First-principles data

Task: estimate the r2SCAN+SOC result for Au2 Bi1 In1 [P-6m2].
Answer: calculated energy gap 0.0 eV

Q: What does HSE12s give for the (100) face of Rh2 Y2 Zn1 [C2/c] (9.5 Å thick film) (remark: doubtful: it includes the strain energy of another functional's geometry)?
A: The surface energy per unit area is 1.3 J m-2.

Task: estimate the GGA-PBEsol result for Mn(Ag) (site 1 of 3) in Ag2 Se3 Sn1 [Fdd2] (1 of 8 replaced).
Answer: substitution energy E_sub 0.2 eV

Q: What does r2SCAN meta-GGA give for the (101) face of Hf2 La2 O5 Se2 [I4/mmm] (12.0 Å thick film)?
A: The CBM depth below vacuum is 2.1 eV.

Task: estimate the HSE06 hybrid DFT result for the (100) surface of TaCo3 [I4/mmm] (5.4 Å film) (remark: doubtful: it includes the strain energy of another functional's geometry).
Answer: surface energy per unit area 2.0 J m-2

Q: What does HSE06 hybrid DFT give for the (110) surface of Fe2Ir [C2/m] (7.9 Å film)?
A: The density of electronic states g(E) within roughly 0.2 eV on either side of the Fermi level is 0.428 states/eV per atom, the spin polarization around the Fermi energy is -29.47 % and the largest single-site spin moment (m_max) is 3.482 μB.

Task: estimate the r2SCAN meta-GGA result for the (100) face of Au1 Ba2 Se1 [Cmcm] (11.3 Å thick film).
Answer: workfunction 2.4 eV

Task: estimate the GGA-PBEsol result for Ag1 As1 Ga2 Se2 [I-4m2].
Answer: softest optical mode frequency at q = 0 (negative if unstable) 35.05 1/cm

Task: estimate the optB88-vdW result for Hg2 Se2 Te3 Zn3 [Imm2] (remark: doubtful: it includes the strain energy of another functional's geometry).
Answer: energy of mixing ΔE_mix (reference states: Zn5Se2Te3 and Hg5Se2Te3, both in space group Imm2) -0.790 meV atom⁻¹

Q: What does PET-OMat-S (machine-learned potential) give for Cu(Ru) in P1 Ru2 Si1 Sr1 [I4mm] (1 of 10 replaced)?
A: The substitution energy E_sub is 1.3 eV.

Q: What does r2SCAN+D3(BJ) give for P(O) in La3 O2 Sn1 [I4/mmm] (1 of 10 replaced)?
A: The substitution energy E_sub is 4.7 eV.

Q: What does r2SCAN meta-GGA give for the (010) face of Ag1 In1 Se3 Zn1 [Cm] (4.1 Å thick film)?
A: The ionization potential is 5.7 eV.

Q: What does PBEsol+DMFT give for VH4O2ICl [Cm] (remark: not the ground state)?
A: The largest paramagnetic-state d-shell local moment at long times is 2.973 μB and the maximum short-time (τ = 0) d-shell moment is 3.051 μB.

Task: estimate the LAK result for neutral V(Se) (site 4 of 5) in Nb1 S3 Se5 W3 [Pm] (24-atom supercell, elemental reference states) (remark: doubtful: it includes the strain energy of another functional's geometry).
Answer: formation energy E_f 2.1 eV

Task: estimate the r2SCAN+SOC result for Pd(Cu) (next to 4 Cu, 2 Fe and 8 Hf) in Cu3 Fe1 Hf4 [Pmmm] (1 of 12 replaced) (remark: doubtful: it includes the strain energy of another functional's geometry).
Answer: substitution energy E_sub -1.1 eV

Task: estimate the BEEF-vdW result for the (100) face of Mg1 Mn1 Si1 [P4/nmm] (9.5 Å thick film).
Answer: density of electronic states g(E) within roughly 0.2 eV on either side of the Fermi level 0.677 states/eV per atom, spin polarization around the Fermi energy -12.12 % and largest single-site spin moment (m_max) 2.649 μB